DFT results

At the r2SCAN+rVV10 level, the reaction [C5H7O2]* + Mo(NtBu)2(NMe2)2 → NMe2* + [C5H7O2]Mo(NtBu)2(NMe2)* (Mo(NtBu)2(NMe2)2 = bis(tert-butylimido)bis(dimethylamido)molybdenum) at a full inhibitor layer of acetylacetone (enol) (bound by Hacac → C5H7O2* + ½ H2; 3.4 per nm²) on bare TiN(100) surface (1.78 nm² cell) (remark: not checked against measurements; from a constrained structure, not a true saddle; its electronic state is in doubt) shows a ΔE‡ (from the adsorbed state) of 5.04 eV. According to RPBE//r2SCAN+rVV10, the reaction BH3(g) → BH2* + H* (dissociative adsorption) at the two atoms of one dimer (bare Si and bare Si) on clean Si(001)-2×1, with one Ge atom just under the site (2.36 nm² cell) (remark: r2SCAN+rVV10 missed its lab check on barriers) has a transition-state energy relative to the adsorbed state of 0.07 eV, a transition state energy with respect to the isolated reactants of -1.56 eV and an activation energy of the reverse reaction of 0.05 eV. At the RPBE//r2SCAN+rVV10 level, the reaction SiH3Cl(g) → SiH2Cl* + H* (dissociative adsorption) at two neighbouring rebonded atoms at a step's foot (bare Si and bare Si) on otherwise H-saturated Si(001)(2×1) containing rebonded SB steps (4.73 nm² cell) (remark: r2SCAN+rVV10 missed its lab check on barriers; a barrierless path may exist) shows a transition-state energy relative to the adsorbed state of -0.06 eV, a transition state energy with respect to the isolated reactants of 0.04 eV, an activation energy of the reverse reaction of 2.06 eV and an overall energy barrier (largest rise from any state to a later one) of 0.10 eV. At the r2SCAN+rVV10 level, the reaction O-H* + Ru(tmm)(CO)3 → O-Ru(CO)3(tmm·H)* (Ru(tmm)(CO)3 = tricarbonyl(trimethylenemethane)ruthenium) on amorphous SiO2 surface bearing 4.1 OH groups per nm² (1.45 nm² cell) (remark: this method missed its lab check on barriers; one patch of a glass that a learned potential made; the reference surface relaxed to a lower form; the slab has a lower form) shows a ΔE‡ (from the adsorbed state) of 1.03 eV and a TS energy relative to separated reactants of 0.17 eV. According to ωB97M-V//r2SCAN+rVV10, the reaction OH* + AcOH → OAc* + H2O (AcOH = acetic acid) on native oxide of molybdenum, modeled as amorphous MoO3 with 4.1 OH per nm² (1.46 nm² cell) (remark: r2SCAN+rVV10 missed its lab check on barriers; a lower path may exist; one patch of a glass that a learned potential made) has a ΔE‡ (from the adsorbed state) of 0.62 eV and a TS energy relative to separated reactants of -0.37 eV. According to RPBE//r2SCAN+rVV10, the reaction PH3(g) → PH2* + H* (dissociative adsorption; PH2 goes to the Ge rest atom and H to the Ge adatom) at an adatom and the nearest rest atom (bare Ge and bare Ge) on clean Ge(111) 2×2 surface with Ge adatoms (1.66 nm² cell) (remark: r2SCAN+rVV10 missed its lab check on barriers) has a transition-state energy relative to the adsorbed state of 0.32 eV, a transition state energy with respect to the isolated reactants of 0.66 eV, an activation energy of the reverse reaction of 0.93 eV and an overall energy barrier (largest rise from any state to a later one) of 0.66 eV. At the HSE06-D3(BJ)//r2SCAN+rVV10 level, the reaction N-H* + SiH4 → N-SiH3* + H2 on amorphous Si2N2O with surface coverages of 1.7 nm⁻² for NH2, 3.4 nm⁻² for OH and 3.4 nm⁻² for NH (1.18 nm² cell) (remark: r2SCAN+rVV10 missed its lab check on barriers; its edge-sharing tetrahedra may be unusually reactive; one patch of a glass that a learned potential made; the slab has a lower form) shows a ΔE‡ (from the adsorbed state) of 1.51 eV and a TS energy relative to separated reactants of 1.16 eV. At the r2SCAN+rVV10 level, the reaction O-H* + HfCpCl3 → O-Hf(C5H5)Cl2* + HCl (HfCpCl3 = trichloro(cyclopentadienyl)hafnium) on amorphous Ta2O5 with 4.7 OH per nm² (1.27 nm² cell) (remark: this method missed its lab check on barriers; includes a surface proton's move; one patch of a glass that a learned potential made; other bonds change too; the slab has a lower form) shows a ΔE‡ (from the adsorbed state) of 1.01 eV. According to ωB97M-V//r2SCAN+rVV10, the reaction Mo(cht)(CO)2* + H2 → MoH(CO)2(cht·H)* on amorphous Al2O3 with 7.2 OH per nm², carrying the product of Mo(cht)(CO)3 → Mo(cht)(CO)2* + CO (1.11 nm² cell) (remark: not checked against measurements; a higher saddle may lie on the way; one patch of a glass that a learned potential made; the slab has a lower form) has a ΔE‡ (from the adsorbed state) of 1.48 eV and a TS energy relative to separated reactants of 1.32 eV. According to RPBE//r2SCAN+rVV10, the reaction SiH2Cl2(g) → SiH2Cl* + Cl* (dissociative adsorption) at the two atoms of one dimer (bare Si and bare Si) on hydrogen-covered Si(001)-(2×1) surface, apart from the reaction site, with one antimony atom directly underneath that site (2.36 nm² cell) (remark: r2SCAN+rVV10 missed its lab check on barriers) has a transition-state energy relative to the adsorbed state of 0.47 eV, a transition state energy with respect to the isolated reactants of 0.72 eV, an activation energy of the reverse reaction of 1.48 eV and an overall energy barrier (largest rise from any state to a later one) of 0.72 eV. According to rev-vdW-DF2//r2SCAN+rVV10, the reaction SiCl4(g) → SiCl3* + Cl* (dissociative adsorption; SiCl3 goes to the C atom and Cl to the Si atom) at an atom of a step's edge and a top atom bonded to it (bare Si and bare C) on 4H-SiC(000-1) with single-bilayer steps and hydrogen passivation everywhere but the reaction site (2.62 nm² cell) (remark: r2SCAN+rVV10 missed its lab check on barriers) has a transition-state energy relative to the adsorbed state of 0.11 eV, a transition state energy with respect to the isolated reactants of -0.27 eV, an activation energy of the reverse reaction of 2.92 eV and an overall energy barrier (largest rise from any state to a later one) of 0.11 eV. At the HSE06-D3(BJ)//r2SCAN+rVV10 level, the etch step (*N)SiF3 + H2O(g) → *NH + SiF3(OH)(g) (H2O breaking the last Si-N back bond; once the site has reacted with 2 HF) on β-Si3N4(0001) with 6.0 OH and 6.0 NH per nm² (1.50 nm² cell) (remark: r2SCAN+rVV10 missed its lab check on barriers; the surface is metastable, as it has a lower form) shows an intrinsic activation barrier (referenced to the adsorbed reactants) of 1.55 eV, a barrier height relative to the separated reactants of 0.99 eV and a reverse activation energy relative to the adsorbed products of 2.09 eV. At the RPBE//r2SCAN+rVV10 level, the reaction SiCl4 → SiCl3* + Cl* (dissociative adsorption) on clean Mo(110) (1.12 nm² cell) (remark: r2SCAN+rVV10 missed its lab check on barriers) shows a transition-state energy relative to the adsorbed state of 0.12 eV, a transition state energy with respect to the isolated reactants of 0.66 eV and an overall energy barrier (largest rise from any state to a later one) of 0.66 eV. At the rev-vdW-DF2 on r2SCAN+rVV10 geometries level, the reaction Zr-O + H2 → Zr-H + H-O of one molecule with one Zr-O bond in glassy ZrO2 (at one 2.16 Å bond picked for a low product, with the attacked Zr bonded to 6 O, and the leaving O to 3 Zr at angles of 101° and 102° to the bond) (remark: barely checked against measurements; a learned potential made the glass; other bonds change too; probably about 0.2 eV too low, to judge by coupled cluster on molecules; the search is unsure in glasses with a metal; the attacked bond doesn't fully break) shows an E_act with respect to the molecule's most favorable state next to the bond of 0.15 eV. At the HSE06-D3(BJ)//r2SCAN+rVV10 level, the reaction Mg(C5H5)2(g) + H* → MgC5H5* + C5H6(g) (exchange with a surface group; the molecule's C atom bonds to the surface group's H atom, and the rest of the molecule stays on the surface) at a surface N adatom on In0.25Ga0.75N(0001)-(2×2):H with N adatoms (1.11 nm² cell) (remark: not checked against measurements; one random arrangement of the alloy) shows a transition-state energy relative to the adsorbed state of 2.00 eV, a transition state energy with respect to the isolated reactants of 0.18 eV, a reverse barrier (from the adsorbed state) of 1.20 eV and an effective energy barrier including the desorption step (largest climb from any state to any later state) of 2.40 eV. At the r2SCAN+rVV10 level, the reaction N-H* + MoO2(acac)2 → N-MoO(OH)(acac)2* (MoO2(acac)2 = bis(acetylacetonato)dioxomolybdenum) on AlN(0001) with 75% of the surface Al atoms bearing NH2 and 25% bearing NH3 (1.00 nm² cell) (remark: this method missed its lab check on barriers; a higher saddle may lie on the way; crowded by its periodic images; other bonds change too; the polar slab has an unscreened field) shows a ΔE‡ (from the adsorbed state) of 1.24 eV and a TS energy relative to separated reactants of 0.21 eV. At the r2SCAN+rVV10 level, the reaction O-H* + O-TiCl3* → (O)2TiCl2* + HCl (later ligand exchange; following O-H* + TiCl4 → O-TiCl3* + HCl; the grafted Ti is bonded to one O and one OH of the surface) on anatase TiO2(001) ALD starting surface with 4.7 terminal hydroxyls (OH) per nm² (1.28 nm² cell) (remark: this method missed its lab check on barriers) shows an activation energy of 0.55 eV, a reverse activation energy from the adsorbed products of 0.33 eV and an effective energy barrier including the desorption step (largest climb from any state to any later state) of 0.55 eV. At the r2SCAN+rVV10 level, the reaction MoO2(acac)2 → MoO2(acac)* + acac* (MoO2(acac)2 = bis(acetylacetonato)dioxomolybdenum) on bare W(110) (1.48 nm² cell) (remark: this method missed its lab check on barriers; a higher saddle may lie on the way; other bonds change too; the adsorbed molecule has a nearly broken bond) shows a ΔE‡ (from the adsorbed state) of 0.82 eV. According to ωB97M-V//r2SCAN+rVV10, the reaction H* + H* → H2(g) (recombinative desorption) at the two atoms of one dimer (In-H and P-H) on otherwise clean mixed-dimer InP(001)-(2×4) surface (2.77 nm² cell) (remark: r2SCAN+rVV10 missed its lab check on barriers) has an activation energy of 1.67 eV and a reverse activation energy from the adsorbed products of 1.29 eV. According to r2SCAN on r2SCAN+rVV10 geometries, the reaction Si-O + H2O → Si-OH + H-O of one molecule with one Si-O bond in glassy MgSiO3 (at one 1.62 Å bond picked as typical, with the attacked Si bonded to 4 O, and the leaving O to 2 Si at an angle of 122° to the bond) (remark: barely checked against measurements; a learned potential made the glass; other bonds change too; probably about 0.2 eV too low, to judge by coupled cluster on molecules; the search is unsure in glasses with a metal; the highest of 2 saddles; includes the molecule's move from another atom, where it may react more easily; the attacked bond doesn't fully break) has an E_act with respect to the molecule's most favorable state next to the bond of 1.71 eV.